Compound, System, Method, Remark, Result
freestanding (110)-oriented tetragonal HfO2 (P42/nmc) thin film with a thickness of 2 cation layers, "indexed on a 3.6 × 3.6 × 5.2 Å cell, with 2 H2O taken up on each face per 26 Å² cell", r²SCAN+rVV10, this method missed its lab check, "surface energy (mean of both faces, relative to the crystal and free H2O at 0 K) -0.24 J/m2"
isolated slab with 5 metal-atom layers built from bulk P21/c ZrO2 in the (-111) orientation, with 3 H2O taken up on each face per 44 Å² cell, LDA on r²SCAN+rVV10 geometries, the same calculation in r2SCAN+rVV10 missed its lab check, "surface energy (mean of both faces, relative to the crystal and free H2O at 0 K) -0.38 J/m2; energy change from the bare film (per H2O taken up, negative if favorable) -1.547 eV"
free-standing (101) slab of nonpolar orthorhombic (Pbcn) Hf0.5Zr0.5O2 with 12 cation layers, "indexed on a 4.9 × 5.7 × 5.2 Å cell, Hf and Zr in alternate planes, bare", PBEsol on r²SCAN+rVV10 geometries, not checked against measurements, surface energy (mean of both faces) 1.44 J/m2; energy relative to the bulk monoclinic (P21/c) phase 452.7 meV per cation; energy of the crystal that it was cut from relative to the bulk monoclinic (P21/c) phase 146.2 meV per cation; magnitude of the difference between its faces' vacuum levels 0.06 eV